Hf(cyclo[C(CH2)CHCHCHCH]) adsorbed on Hf/N-terminated HfN(100)
functional: rev-vdW-DF2
minimum adsorbate–surface Hf–N distance: 2.14 Å
nearest-neighbour distance from adsorbate Hf to surface Hf: 3.08 Å
minimum adsorbate–surface C–Hf distance: 2.56 Å
longest hafnium-carbon bond length in the adsorbate: 2.63 Å
max. C-C bond length (adsorbate): 1.47 Å